Calculated properties

* polar orthorhombic ZrO$_2$ (space group 29) with cation-site Be at 3.12% and compensating O vacancies on 1.56% of the O sublattice, ε$_{xx}$ = ε$_{yy}$ = 0% referred to the polar phase's (111) plane, this phase's own lowest-energy orientation, one SQS realization, Zr$_{31}$BeO$_{63}$: r2SCAN+rVV10 ECN(Be) 3.0, mean interatomic distance from Be to its bonded neighbors 1.564 Å, ECN(Zr) 6.6, mean interatomic distance from Zr to its bonded neighbors 2.140 Å, ECN(O) 3.3, mean interatomic distance from O to its bonded neighbors 2.114 Å